BaSrLa2I10 (No. 5) | r2SCAN (remark: doubtful: the cell and its end members may not have kept one structure) | energy of mixing from BaLaI5 and SrLaI5 in the C2/c structure: 1.085 meV/atom